First-principles data

Crystal & Space group & Case & Theory & Density of electronic states g(E) within roughly 0.2 eV on either side of the Fermi level [states/eV per atom] \\
\hline
ditungsten trinitride & No. 194 & two-dimensional structure, 3 layers & HSE06+D3(BJ) & 0.280 \\
Ti2WRu & No. 123 & (110) facet, 4.3 Å film & r2SCAN+SOC & 1.206 \\
V3W2Mo3 & Immm & (010) surface, 4.4 Å film & HSE06 hybrid DFT & 0.873 \\
CrMnAl2 & No. 99 & (110) facet, 8.2 Å film & vdW-DF & 0.543 \\
Hf2ZrNbN3 & R3m & (11-20) surface, 4.8 Å film & DFT-LDA & 0.706 \\
LiPdH & No. 123 & - & WC & 0.144 \\
ZrAuZn2 & - & (110) film, about 9 Å thick, with Cd for the outermost Zn & r2SCAN meta-GGA & 0.468 \\
ScAuCuGa & No. 216 & (110) facet, 11.2 Å film & r2SCAN+SOC & 0.432 \\